r2SCAN gives Heusler ScCu2In (Fm-3m) a density ρ of 7.401 g/cm3, a mean NN distance of 2.755 Å, an a-axis lattice constant of 6.362 Å and a mean bond length between the Sc site and its 8 nearest neighbours of 2.755 Å. In the lab, it shows a = 6.362 Å (MnCu2Al type).

rVV10 gives AuGaSe2 (P1) a density ρ of 6.930 g/cm3, a mean NN distance of 2.450 Å, an a-axis lattice constant of 4.190 Å, a unit cell dimension b of 4.611 Å, a lattice parameter c of 5.295 Å and a mean bond length between the Se site and its 4 nearest neighbours of 2.760 Å.